Calculated properties

- AgBiSnS4 (Imma), Sb substituting for Sn, 1 in 4: r2SCAN+D3(BJ)-ATM energy of substitution 1.07 eV
- CoAg₂Cu₂ (#139), (001) surface, thickness t = 9.0 Å: PBEsol+DMFT highest long-lived on-site d-electron moment in the paramagnetic (PM) phase 1.617 μ_B, max. instantaneous d moment 1.839 μ_B, mass enhancement m*/m 4.572